Computed values

Task: estimate the r²SCAN result for InGa2Al3As4Sb2 (Cm) (+3% uniaxial strain along [100]).
Answer: strain energy Es 6.746 meV atom⁻¹ and uniaxial stress (+ tensile, − compressive) 2.794 GPa

Task: estimate the r²SCAN result for beta-cristobalite-type GeO2 (I-42d) (+1.2% uniaxial strain along [001]).
Answer: strain energy Es 0.221 meV atom⁻¹ and uniaxial stress (+ tensile, − compressive) 0.379 GPa

Task: estimate the r²SCAN result for AlB4N5 (No. 82) ((001)-plane biaxial strain: +3%).
Answer: strain energy Es 23.80 meV atom⁻¹ and mean biaxial stress (tension positive) 18.65 GPa

Q: What does PET-OMat-S (machine-learned potential) give for HfMoSn2S8 (No. 12) ((010) plane strained biaxially by +1.5%, remaining dimensions unchanged)?
A: The strain energy Es is 3.000 meV atom⁻¹ and the mean biaxial stress (tension positive) is 1.296 GPa.

Q: What does PBEsol+D3(BJ) give for Cs5AgCl4 (No. 139) (uniaxial strain ε = -1.6% along [001])?
A: The strain energy Es is 1.446 meV atom⁻¹ and the uniaxial stress (+ tensile, − compressive) is -0.686 GPa.

Task: estimate the GGA-PBEsol result for LaNiBi (No. 216) (sheared by +2.4% between the [001] and [110] axes).
Answer: strain energy Es 1.237 meV atom⁻¹ and σ_shear 0.679 GPa

Q: What does MACE-MPA-0 (machine-learned potential) give for ordered Al0.5In0.5O (No. 107) (uniaxial strain ε = +1% along [110])?
A: The strain energy Es is 1.062 meV atom⁻¹ and the uniaxial stress (+ tensile, − compressive) is 2.173 GPa.

Task: estimate the PET-MAD-S 1.6 (machine-learned potential) result for BC8 Si ((111)-plane biaxial strain: +0.5%).
Answer: strain energy Es 0.605 meV atom⁻¹ and mean biaxial stress (tension positive) 0.990 GPa

Task: estimate the GFN1-xTB (tight binding) result for ordered In0.5Al0.5P0.5As0.5 (No. 25) (uniaxial strain ε = +0.75% along [001]).
Answer: strain energy Es 0.153 meV atom⁻¹ and uniaxial stress (+ tensile, − compressive) 0.275 GPa

Q: What does rVV10 give for ScI3 (No. 148) ((0001) plane strained biaxially by +3%, remaining dimensions unchanged)?
A: The strain energy Es is 8.877 meV atom⁻¹ and the mean biaxial stress (tension positive) is 1.150 GPa.

Q: What does GGA-PBEsol give for LiCuGa2Se4 (I-4) (+0.75% uniaxial strain along [110])?
A: The strain energy Es is 0.242 meV atom⁻¹ and the uniaxial stress (+ tensile, − compressive) is 0.468 GPa.

Q: What does r²SCAN give for Ca4H6BrCl (No. 12) ((010)-plane biaxial strain: +0.75%)?
A: The strain energy Es is 0.443 meV atom⁻¹ and the mean biaxial stress (tension positive) is 0.639 GPa.